transition-state theory on r2SCAN+rVV10 (no better than guessing on published processes) run on bare Cu(111) versus amorphous Ta2O5 with 4.7 OH per nm², initial uptake of HfCl4 after the inhibitor (dimethylamino)trimethylsilane (100 Pa; a layer with a one-molecule gap in each cell wherever it stays), precursor at 10 Pa (remark: this method missed its lab check on sticking probabilities; first steps on ideal surfaces, not a film's selectivity; one patch of a glass that a learned potential made; the limits are for a further step that takes 1 s or no time; the slab has a lower form; this approach missed its lab check on selectivity) finished: log10 uptake-rate ratio, Cu(111) over Ta2O5, at 150 °C (lower bound) = 3.2, upper limit of log10 of the uptake rate on Cu(111) over that on Ta2O5 at 150 °C = 6.2